Formula & System & Method & Remark & Forward activation energy [eV] \\
\hline
ordinary bond between two As atoms in the near-interface region of Al₂O₃ on (001)-oriented, As-terminated In₀.₅Ga₀.₅As & 1.2 Å into the In0.5Ga0.5As from interface 1, the upper As-terminated (001) face of In0.5Ga0.5As against Al2O3, total charge 0, reaction: among the atoms of As-As + NH3, a step that breaks As-Al, O-Al and N-H and forms As-H & hybrid DFT (HSE06) & one path at one site in one model; a more direct path may be much lower; the reactants have a lower arrangement; not checked against measurements & 1.23 \\